H2O adsorbed on a full inhibitor layer of (dimethylamino)trimethylsilane (bound by SiMe3(NMe2) + H* → SiC3H9* + C2H7N; 2.5 per nm²) on amorphous HfO2 with 6.7 OH per nm² (1.19 nm² cell, gas at 10 Pa) was studied in transition-state theory on optB88-vdW//r2SCAN+rVV10 (remark: r2SCAN+rVV10 missed its lab check on layers' densities and losses; one patch of a glass that a learned potential made), where its base-10 logarithm of the equilibrium fractional coverage of the intact adsorbate at 250 °C, without reactions equals -3.7.

Within transition-state theory on HSE06-D3(BJ)//r2SCAN+rVV10, tetrakis(dimethylamido)titanium adsorbed on a full inhibitor layer of butanethiol (bound by BuSH + OH* → C4H9S* + H2O; 2.7 per nm²) on a-TiO₂ with an OH site density of 4.1 sites/nm² (lateral cell area: 1.46 nm²) (remark: not checked against measurements; one patch of a glass that a learned potential made; with estimated vibrations) is found to have an Arrhenius Ea for molecular desorption at 250 °C of 1.41 eV, a log10[k_des,mol (s⁻¹)] at 150 °C of 7.4, a log10[k_des,mol (s⁻¹)] at 250 °C of 10.7 and a log10[k_des,mol (s⁻¹)] at 350 °C of 12.9.

Within DFT-PBEsol, interstitial O at the coincidence interface of RuAl(110) with Ti-terminated TiN(111) (interfacial solute density of one atom per 1.64 nm², 13:21 surface cells in coincidence at 11.3°, TiN side strained by 1.7% and -1.2%) (remark: the same calculation in r2SCAN missed its lab check; an idealized interface, with no sites tried inside the TiN; the conductor would break within itself first) is found to have a Rice-Wang embrittlement energy per solute atom, signed negative for embrittlers and positive for cohesion enhancers, solute ending up on the TiN fracture surface of -2.37 eV.

Within r2SCAN+rVV10, the reaction OH* + BuCCH → C6H9* + H2O (BuCCH = 1-hexyne) on a-Al₂O₃ with an OH site density of 7.2 sites/nm² (lateral cell area: 1.11 nm²) (remark: one patch of a glass that a learned potential made; the slab has a lower form) is found to have a Bader atomic charge of the O atom taking part in the reaction, at the transition state of -1.31 e, a Bader atomic charge of the C atom taking part in the reaction, at the transition state of -0.12 e and a Bader atomic charge of the H atom taking part in the reaction, at the transition state of 0.55 e.

The etch step (*Si)2(*SiF)SiF + H2O(g) → (*Si)2SiF(OH) + *SiHF (H2O breaking the Si-Si dimer bond) on F-terminated Si(100)-(2×1) (one F per dimer atom) (periodic slab with a lateral area of 1.18 nm²) was studied in r2SCAN+rVV10, where its dipole change Δμ per cell along the outward surface normal (TS minus starting surface) equals 0.57 e Å, its TS Hirshfeld charge (reacting O atom) equals -0.12 e, its TS Hirshfeld charge (reacting H atom) equals 0.13 e and its shift in the cell's outward dipole moment in the adsorbed-product state, referenced to the surface before the step equals 0.34 e Å.

a two-atom system of uncharged C and Co in free space (most stable electronic state found, plus sign indicates excess positive charge on the Co side) was studied in scalar-relativistic r2SCAN, where its dipole moment at a separation of 0.35 Å equals -0.15 D, its dipole moment at a separation of 0.4 Å equals -0.54 D, its dipole moment at a separation of 0.45 Å equals -0.92 D, its dipole moment at a separation of 0.5 Å equals -1.06 D, its dipole moment at a separation of 0.6 Å equals -1.11 D and its dipole moment at a separation of 0.7 Å equals -1.73 D.

N occupying the oxygen site in amorphous 2:1:2 In-Ga-Zn oxide (first shell of the O site before the defect is introduced: Zn at 1.96 Å, In at 2.10, 2.18 and 2.33 Å) was studied in HSE06 (relaxed in HSE06) (remark: a learned potential made the glass; not checked against measurements, and a related check on crystals missed; one site in one model; may include the glass's own relaxation), where its (0/-) acceptor level below the conduction band equals 0.56 eV and its (0/-) acceptor level above the valence band equals 1.89 eV.

Within PBEsol on rescaled r2SCAN geometries, a free-standing 1.84 nm thick (111) film of CoSi2 (Fm-3m) (18 atomic layers, both faces Si-terminated and cut 0.77 Å above the next Co layer, 300 K, current along [1-21]) (remark: not checked against measurements) is found to have a conductance per unit width in the ballistic limit of 19.3 G₀/nm, a ballistic Landauer conductance per cross-sectional area G/A of 0.811 ×10¹⁵ S/m², a ballistic conductance per unit area normalised by its bulk value of 0.990 and an electrical conductivity normalized to the bulk value for the same constant relaxation time of 0.752.

the perovskite polymorph of LaScO₃ ((001)-oriented film under +2% biaxial strain, space group P21/m, pseudocubic axes with a ≤ b, single domain, 0 K, constant strain) was studied in r2SCAN+rVV10 with PBEsol's Born charges and ε∞ (remark: not checked against measurements), where its mean zero-frequency dielectric permittivity ε(0) equals 33.6, its out-of-plane static dielectric constant equals 28.4, its static relative permittivity along the a axis equals 36.2, its static relative permittivity along the b axis equals 36.3 and its static permittivity parallel to the c axis equals 28.3.

Within DFT-r2SCAN, an interstitial Ru atom in a-SiOₓ (x = 1.5) (defect charge 0, energetically preferred site of each cell, arithmetic mean over cells) (remark: not checked against measurements; the glass is a bond-switching model) is found to have a solution energy relative to bulk Ru of 1.32 eV and a solution energy referenced to the isolated Ru atom of -4.95 eV.

tetragonal (P42/nmc) HfO2 with La on 12.5% of the cation sites and Ta on 12.5% of the cation sites (stress-free, one quasi-random Hf24La4Ta4O64 cell) was studied in r2SCAN+rVV10 (remark: not checked against measurements; the tetragonal cell is distorted, and is tetragonal only on average), where its smallest pseudocubic lattice constant equals 5.124 Å, its intermediate pseudo-cubic cell parameter equals 5.138 Å and its long-axis lattice parameter of the pseudocubic cell equals 5.256 Å.

layer of C adatoms on the Si-terminated (111) surface of NiSi₂ (simulation cell of 1.15 nm² in the surface plane) was studied in rev-vdW-DF2 (remark: the surface itself rearranges; may be far too high, as forms that rebuild the surface were set aside), where its work function at a coverage of 7.8 per nm² equals 4.62 eV and its average QTAIM (Bader) charge per adsorbate at 7.8 nm⁻² equals -2.27 e.

An O atom (bonded to 1 In, 1 Ga and 1 Zn at 1.78 to 2.13 Å) in non-crystalline In–Ga–Zn oxide with [In]:[Ga]:[Zn] = 2:1:1 (quenched sample no. 7, free of defects) was studied in r2SCAN with semicore states (remark: such values missed their lab check; a learned potential made the glass), where its oxygen-17 quadrupolar coupling C_Q equals 3.71 MHz.

the aqueous cleavage of the Ge-H bond of GeH(GeH3)2-H (a cluster model of germanium) by water (helped by ethylenediamine) (3 further explicit waters, etchant at 1 mol/L, an alternative to the lowest path found, direct path with no adduct) was studied in PBE0-D3(BJ)/SMD//B3LYP-D4 (remark: this method missed its lab check; ωB97M-V's barriers for Ge and SiGe are far above those from measured etch rates), where its Gibbs energy of activation at 25 °C taken as the largest increase from the reactants or any preceding minimum equals 148.9 kJ/mol.

Si–N bond cleavage in SiF₃-N(SiH₃)₂ (silicon nitride cluster model) via acid hydrolysis with aqueous H₃O⁺ (extra explicit waters: 3, etchant: 1 M, mechanism: associative) was studied in ωB97M-V/SMD//B3LYP-D4 (remark: this method missed its lab check), where its G_rel of the reactant complex (RC) at 25 °C, with the infinitely separated reactants set to zero equals 37.0 kJ/mol, its ΔG_TS1 relative to the sum of the isolated reactants (Si–O bond making, T = 25 °C) equals 56.4 kJ/mol, its Gibbs free energy of the first intermediate (adduct) relative to the separated reactants at 25 °C equals 54.3 kJ/mol, its free energy of intermediate 2 (an adduct) with respect to the isolated reactants at 25 °C equals 58.4 kJ/mol, its free energy of the H-transfer transition state TS3 relative to the isolated reactants at 25 °C equals 70.7 kJ/mol and its Gibbs free energy change for forming the third intermediate (adduct) from the isolated reactants at 25 °C equals 31.2 kJ/mol.

gaseous RhHCl4 was studied in r2SCAN-D4//ωB97X-D3(BJ) (remark: the singlet is spin-contaminated, so the true gap may be twice this; a species has a lower, rearranged form), where its E(singlet) − E(triplet) equals 5.1 kJ/mol.

interstitial Mo in amorphous InGaZnO₄ (charge: +5, configurational average over supercells) was studied in DFT-r2SCAN (remark: a learned potential made the glass; charge or spin leaves the guest in some cells), where its Mo Bader charge, initial configuration of migration equals 2.79 e, its total magnetization at the starting point of the migration path equals 1 μ_B, its distance between Mo and the closest neighboring atom in the initial configuration for migration equals 1.73 Å and its distortion energy of the amorphous matrix in the initial state of migration equals 12.73 eV.

Within HSE06 on r2SCAN geometries, an O atom (bonded to 2 In and 1 Ga at 1.85 to 2.26 Å) in amorphous In-Ga-Zn oxide (In:Ga:Zn = 1:2:1) (defect-free, quenched sample 2) (remark: such values missed their lab check; a learned potential made the glass) is found to have an oxygen-17 quadrupolar coupling C_Q of 3.76 MHz.

rutile TiO2 with 2 Ga for Ti and 1 O vacancy in 8 formula units (lowest arrangement found, (001) film at 0% biaxial strain, space group Cm, the ideal rutile cell's axes a ≤ b) was studied in r2SCAN+rVV10 (remark: not checked against measurements; functionals disagree on whether it's polar; undoped rutile TiO2 comes out much too soft; includes local shifts around the defects), where its site-averaged Ti polar displacement δa equals 0.060 Å, its mean Ti polar displacement along the b axis equals 0.060 Å, its c component of the average Ti polar displacement equals 0.068 Å and its point-charge polarization with formal ionic charges equals 11.9 μC/cm².

Within scalar-relativistic r2SCAN, a two-atom system of uncharged Sr and Lu in free space (lowest state found, φ defined by V(r) = (Z_1Z_2e²/4πε_0r)φ(r)) (remark: not checked against measurements) is found to have a screening function at r = 1.4 Å of 0.00155, a screening function at r = 1.5 Å of 0.00114, a screening function at r = 1.6 Å of 0.000841, a screening function at r = 1.8 Å of 0.000463, a screening function at r = 2 Å of 0.000264 and a screening function at r = 2.2 Å of 0.000145.

The initial uptake of MoCl5 after the inhibitor (dimethylamino)trimethylsilane (100 Pa; a layer with a one-molecule gap in each cell wherever it stays) on bare TiN(100) versus amorphous SiO2 with 4.1 OH per nm² (precursor at 10 Pa) was studied in transition-state theory on optB88-vdW//r2SCAN+rVV10 (no better than guessing on published processes) (remark: r2SCAN+rVV10 missed its lab check on sticking probabilities; first steps on ideal surfaces, not a film's selectivity; one patch of a glass that a learned potential made; the slab has a lower form; this approach missed its lab check on selectivity), where its log10(rate on TiN(100) / rate on SiO₂) at 250 °C equals 5.6.

Within HSE06 on r2SCAN+rVV10 geometries, Dy-substituted TiO₂ in the brookite phase (2 Dy replacing Ti, 1 O vacancy, 16-f.u. cell) (lowest-energy configuration found, zero stress, space group P1) (remark: not checked against measurements; the brookite cell is partly reconstructed; the brookite cell's phonons weren't tested; 4f levels left out) is found to have a calculated energy band gap of 4.3 eV.

wurtzite Al0.83Sc0.17N with Gd on 4.17% of the cation sites (stress-free, one quasi-random Al38Sc8Gd2N48 cell) was studied in r2SCAN+rVV10, where its effective coordination number of N equals 3.8 and its average bond distance of N to its bonded neighbors equals 1.925 Å.

gaseous Hnacnac⁺ (doublet, cation of: N,N'-dimethyl-2,4-pentanediimine (enamine)) was studied in ωB97X-D3(BJ), where its energy of zero-point vibrations equals 5.558 eV.

Within RPBE, diffusion of an interstitial Al atom along the Σ5[001](210) symmetric tilt GB in NiAl (CsCl structure) (remark: not checked against measurements; the defect's lowest form includes an antisite, and might come apart) is found to have a segregation energy relative to the same defect in bulk NiAl (negative = favourable) of -3.56 eV.

Within rev-vdW-DF2, the Ir-Al compound IrAl₃ (#194) is found to have a harmonic formation enthalpy at 298 K of -0.647 eV atom⁻¹.

the gas-phase ion-pair formation e⁻ + BiH3 → BiH2⁺ + H⁻ + e⁻ was studied in PBE0-D3(BJ)//ωB97X-D3(BJ) (remark: not checked against measurements), where its thermodynamic threshold (T = 0 K) equals 10.09 eV.

Te on Ta's site at the top of the slip by 1/2[1-11] on (110) in Ta (Im-3m) was studied in DFT-r2SCAN (remark: not checked against measurements), where its segregation energy at the site closest to the fault plane (negative = bound) equals -0.325 eV and its Δγ per 1% of sites (dilute random solution estimate) equals -0.6 mJ/m².

Ru diffusing by the vacancy mechanism in ditantalum nitride (#162) (substitutional on the Ta site, paired with V_Ta) was studied in RPBE on r2SCAN geometries (remark: the same calculation in r2SCAN missed its lab check), where its extrinsic diffusion activation energy (fixed vacancy concentration) equals 2.69 eV.

Within RPBE//r2SCAN+rVV10, the reaction N-H* + CoCp2 → N-Co(C5H5)* + CpH (first ligand exchange) on β-Si₃N₄(0001) surface with 6.0 NH₂/nm² and 6.0 NH/nm² (1.50 nm² slab cell) (remark: not checked against measurements) is found to have a binding energy before reaction (negative if bound) of 0.30 eV and an E_rxn with the gaseous product still adsorbed, relative to the separated reactants of 2.53 eV.

An N atom (in NH2; bonded to 2 H, and to 2 Mo of the surface) of the adsorbed product of the step NH3 → NH2* + H* (NH3 dissociates at a bond to H) on Mo(110)-(2×1) with 0.5 ML of O in threefold hollow sites (coverage = 0.89/nm2) was studied in r2SCAN+rVV10 (remark: the product may have lower forms), where its r(N-H) equals 1.02 Å, its length of the shortest bond from nitrogen to surface molybdenum equals 2.16 Å, its max. N-Mo bond length (adsorbate-substrate) equals 2.17 Å and its z − z(top heavy atom of the adsorbate-free surface) equals 0.5 Å.

Within DFT-r2SCAN, an In atom (bonded to 5 O; 3.74 Å from the defect) at an O vacancy (charge +2; the missing O was bonded to 1 In, 1 Ga and 1 Zn; nearest metals In at 2.3 Å, Zn at 2.5 Å, Ga at 2.7 Å, In at 3.4 Å and In at 3.5 Å) in amorphous In-Ga-Zn oxide (In:Ga:Zn = 1:1:4) (remark: not checked against measurements; a learned potential made the glass; without the cell's charged background, about 0.2 eV higher per unit of positive charge; with the core hole its sign may differ) is found to have an initial-state In 1s binding energy relative to the average for indium in the defect-free film of 0.41 eV and a defect-induced initial-state shift in the In 1s binding energy of the same atom of 0.05 eV.